r2SCAN gives Ge (Fd-3m) with O on 1.56% of the Ge sites (6.8×10²⁰ cm⁻³) (periodic array of neutral dopants, at the undoped r2SCAN lattice, site symmetry mm2, no spin-orbit coupling, conduction band edge taken at L) (remark: not checked against measurements; another form is close in energy, and other methods may prefer it; its carriers are neither clearly free nor bound) a ΔE_CBM (doped minus undoped, host cores aligned) of 0.062 eV, a spectral weight PKm(k) of the conduction band edge state of 79 % and an O contribution to the conduction band minimum of 0.3 %.